## Na<sub>2</sub>ThP<sub>2</sub> in P-3m1, uniaxial strain ∥ [0001]: +3%
GGA-PBEsol results
lowest optical phonon at the zone centre (negative if imaginary): 121.3 cm⁻¹
mean electronic relative permittivity: 9.762
long-wavelength refractive index (mean over directions): 3.124

## TiPd<sub>6</sub>In in P4/mmm
PET-OMat-S (machine-learned potential) results
shear modulus (Hill average): 59.86 GPa
Young's modulus (Hill average): 159.0 GPa
elastic constant C11: 208.7 GPa
elastic constant C12: 126.1 GPa
elastic constant C13: 129.6 GPa
elastic constant C33: 197.9 GPa

## BaTiNb<sub>2</sub>O<sub>8</sub> in P-3m1
r²SCAN results
formation energy: -3.05 eV per atom

## GaZn<sub>5</sub> in P-3m1, same cell size and shape as GaAl<sub>5</sub>
r²SCAN results
density of states within about 0.2 eV of the Fermi level: 0.298 states/eV per atom
Drude plasma energy (mean over directions): 11.11 eV
Drude plasma energy (in the basal plane): 11.12 eV
Drude plasma energy (along c): 11.10 eV
resistivity times mean free path, ρλ (mean over directions): 6.377 10⁻¹⁶ Ω m²
resistivity times mean free path, ρλ (in the basal plane): 6.320 10⁻¹⁶ Ω m²

## HfTa in Fd-3m, same cell size and shape as HfW
PET-OMAD-S (machine-learned potential) results
remark: without LO-TO splitting
highest zone-center phonon frequency: 167 cm⁻¹

## NaSbSe<sub>2</sub> in R-3m, -0.75% (11-20) biaxial strain
Hartree-Fock results
calculated smallest direct gap: 6.143 eV
observed: unstrained NaSbSe2 (Fm-3m): band gap = 1.3 eV (298 K, approximate)

## SrPdSb in P-6m2, +3% uniaxial strain along [1-100]
LDA+SOC results
density of states within about 0.2 eV of the Fermi level: 0.541 states/eV per atom
mean Fermi velocity: 5.482 10⁵ m/s

## BiCuHfS<sub>4</sub> in Imma
GGA-PBEsol results
formation energy: -0.86 eV per atom

## LuHAt<sub>2</sub> in P6<sub>3</sub>/mmc
r²SCAN+D3(BJ) results
lowest optical phonon at the zone centre (negative if imaginary): 11.02 cm⁻¹

## SrCaIr<sub>4</sub>Ge<sub>4</sub> in Cmmm, +1.5% (001) biaxial strain
PBEsol+SOC results
density of states within about 0.2 eV of the Fermi level: 0.281 states/eV per atom

## Co2AlGe in P4/mmm
HSE results
elastic constant C13: 123.9 GPa
elastic constant C33: 273.7 GPa
elastic constant C44: 92.35 GPa
largest spin moment on one atom: 1.000 μB
Poisson's ratio (Hill average): 0.288
longitudinal speed of sound in a polycrystal: 6.161 km/s

## chalcopyrite magnesium silicon nitride
AFQMC results
cohesive energy: 5.338 eV/atom

## Mg2PbGeP2As2 in C2
GGA-PBEsol results
remark: doubtful
mean electronic relative permittivity: 13.25
long-wavelength refractive index (mean over directions): 3.640

## Sr<sub>2</sub>PBr in I4<sub>1</sub>/amd
r²SCAN results
mean electron effective mass: 0.40 electron masses

## AuPt3 in I4/mmm
GGA-PBEsol results
density of states within about 0.2 eV of the Fermi level: 1.406 states/eV per atom
mean Fermi velocity: 3.194 10⁵ m/s
Drude plasma energy (mean over directions): 5.941 eV
Drude plasma energy (in the basal plane): 6.079 eV
Drude plasma energy (along c): 5.657 eV
resistivity times mean free path, ρλ (mean over directions): 6.429 10⁻¹⁶ Ω m²

## TiCuGa<sub>2</sub> in P4/mmm
GGA-PBEsol results
formation energy: -0.42 eV per atom

## NbTa in Cmmm
r²SCAN results
calculated band gap: 0.00 eV

## BiSbSTeSe in Cm, (100) plane strained biaxially by +2%, remaining dimensions unchanged
PET-OMat-S+D3(BJ) (machine-learned potential) results
lowest optical phonon at the zone centre (negative if imaginary): 37.30 cm⁻¹

## KInSe2 in P-3m1
vdW-DF3-opt1 results
elastic Debye temperature: 238.9 K

## MnCo<sub>2</sub>Pd in P4mm, 3 GPa
PET-OMat-S (machine-learned potential) results
lowest optical phonon at the zone centre (negative if imaginary): 115.0 cm⁻¹

## ZnCuSnSiAs<sub>4</sub> in I-4
PET-OMAD-S (machine-learned potential) results
shear modulus (Hill average): 24.57 GPa
Young's modulus (Hill average): 65.90 GPa
highest zone-centre vibration of the computed cell: 396.2 cm⁻¹
energy of mixing from Zn2SnSiAs4 and Cu2SnSiAs4 in the I-42m structure: 6.608 meV/atom
Poisson's ratio (Hill average): 0.341
longitudinal speed of sound in a polycrystal: 4.376 km/s

## Y<sub>3</sub>PdIn<sub>2</sub>Al<sub>3</sub> in P-62m
r²SCAN results
volume: 21.9 Å³ per atom

## In<sub>3</sub>GaN<sub>3</sub>Sb in Cm
GGA-PBEsol results
volume: 19.4 Å³ per atom

## zinc blende aluminum phosphide in F-43m, +3% (111) biaxial strain
HSE06+BSE results
refractive index at 589 nm with excitons: 3.193
observed: unstrained AlP (zincblende, F-43m): refractive index = 3 (at 500 nm)

## Y<sub>2</sub>MoO<sub>6</sub> in I-42m
TM results
remark: doubtful
hole mass (harmonic mean over directions): 2.279 m_e

## sodium manganese trichloride in R-3
HSE results
largest spin moment on one atom: 4.629 μB

## Mg<sub>2</sub>SnSiN<sub>4</sub> in I-42m
PBEsol+D3(BJ) results
hole mass (harmonic mean over directions): 1.345 m_e

## zirconium silicate in F-43m, same cell size and shape as TiSiO<sub>4</sub>
HSE results
calculated smallest direct gap: 6.548 eV

## CaZnCl<sub>4</sub> in I4<sub>1</sub>/a
HSE results
density: 2.872 g/cm³
mean distance to the nearest neighbour: 2.390 Å
lattice constant a: 6.378 Å
lattice constant c: 14.06 Å
mean distance from Ca to its 8 nearest neighbours: 2.918 Å

## Pb<sub>4</sub>SnTe<sub>5</sub> in R-3m, (0001) plane strained biaxially by -3%, remaining dimensions unchanged
GGA-PBEsol results
remark: doubtful: the gap is so narrow that the bands may be crossed or inverted
calculated band gap: 0.06 eV
observed: Pb0.8Sn0.2Te (alloy, Fm-3m): band gap = 0.21 eV (300 K, p-type, near-surface region, from extrapolation of capacitance curve, electrolyte capacitance-voltage)

## KCuSe in P-6m2
vdW-DF results
calculated smallest direct gap: 0.359 eV

## NiPdAu<sub>2</sub>Sn<sub>8</sub> in I4/mmm
r²SCAN results
density: 8.953 g/cm³
mean distance to the nearest neighbour: 2.767 Å
lattice constant a: 6.499 Å
lattice constant c: 13.25 Å
mean distance from Pd to its 8 nearest neighbours: 2.830 Å
mean distance from Ni to its 8 nearest neighbours: 2.734 Å